Computed values

bare Ru(0001), C atom (in C5H5; bonded to H and 2 C, and to 2 Ru of the surface) of the adsorbed product of the step RuCp2 → Ru(C5H5)* + C5H5*, coverage 0.99 per nm² by RPBE ΔSCF on r2SCAN+rVV10 geometries (remark: not checked against measurements; the product may have lower forms) → core-level C 1s binding-energy shift (relative to C bonded to H, 2 C and Ru in gaseous RuCp2, after adding the adsorbate-free surface's work function) -0.66 eV
aqueous cleavage of the Si-O bond of Si(OH)2-O in the ring Si(OH)2O(SiH2O)3 (a cluster model of SiO2) by OH⁻, extra explicit waters: 3, etchant: 1 M, mechanism: associative by r2SCAN-D4/SMD//B3LYP-D4 (remark: this method missed its lab check) → Gibbs energy of the reactant complex relative to the separated reactants (25 °C) -26.4 kJ/mol, Gibbs energy of the first transition state relative to the separated reactants (Si-O forms and H transfer, 25 °C) 38.7 kJ/mol, Gibbs energy of the intermediate relative to the separated reactants (adduct, 25 °C) 6.3 kJ/mol, Gibbs energy of the second transition state relative to the separated reactants (Si-O breaks, 25 °C) 23.8 kJ/mol, Gibbs energy of the product complex relative to the separated reactants (25 °C) -23.0 kJ/mol
gas-phase DEA reaction GeHF$_2$Cl + e⁻ → GeF$_2$Cl⁻ + H by ωB97M-V//ωB97X-D3(BJ) (remark: not checked against measurements) → thermochemical threshold energy at 0 K -0.39 eV
interstitial hydrogen in amorphous indium zinc oxide (In:Zn = 1:3), independent structural model 7 with 153 atoms by DFT (r2SCAN) (remark: a learned potential made the glass; the activation energy is too high, to judge by measurements) → long-range migration barrier from the deepest site (charge +1) 1.35 eV
adsorbed GaBr$_3$ on hydroxylated alpha-Al$_2$O$_3$(0001), 15.3 bridging OH/nm², molecularly adsorbed at 0.73 per nm² by RPBE-D3//r2SCAN+rVV10 (remark: not checked against measurements; counts from the monomer, though the vapour can be largely dimers) → adsorption energy (negative if bound) -1.79 eV
wet-etch step in which HCl in water breaks the Ti-O bond of the TiO$_2$ cluster model Ti(OH)$_2$F-OTi(OH)$_3$, 3 extra explicit H2O, [preassociated etchant] = 1 M, via initial coordination of the entering group to the metal by r2SCAN-D4/SMD//B3LYP-D4 (remark: this method missed its lab check; includes the metal's uptake of water; the metal may hold too few waters; forms with a further bridge, which can be much lower, were left out) → Gibbs energy of the reactant complex relative to the separated reactants (25 °C) -21.5 kJ/mol, Gibbs energy of the first transition state relative to the separated reactants (Ti-Cl forms, 25 °C) 5.9 kJ/mol, Gibbs energy of the first intermediate relative to the separated reactants (with the bond whole and a new group other than water on the metal, 25 °C) -20.9 kJ/mol, Gibbs energy of the second transition state relative to the separated reactants (H transfer, 25 °C) 1.5 kJ/mol, Gibbs energy of the second intermediate relative to the separated reactants (with the bond whole and a new group other than water on the metal, 25 °C) 2.5 kJ/mol, Gibbs energy of the third transition state relative to the separated reactants (Ti-O breaks, 25 °C) 13.6 kJ/mol
wurtzite GaN with Ge replacing Ga at the 180° domain wall on (10$\bar{1}$0), zigzag inversion domain wall IDB*, defect charge +1, one defect in every 99 Å² of wall plane, wall held planar throughout its motion by LDA on r2SCAN+rVV10 geometries (remark: not checked against measurements; uncorrected for its images' field, which can attract the wall) → barrier for the wall to step through the defect (easier direction) 3.520 eV, barrier for the wall to step through the defect (harder direction) 3.658 eV, highest overall climb for the wall to pass the defect (easier direction) 3.593 eV, highest overall climb for the wall to pass the defect (harder direction) 3.658 eV
CH$_3$CH$_2$CH$_3$(ads) on PtSi(011) (b < a < c setting) with outermost Si layer by rev-vdW-DF2 (remark: this method missed its lab check) → adsorption energy (negative if bound) -0.32 eV, formation energy (against CH4(g) and H2(g)) 1.02 eV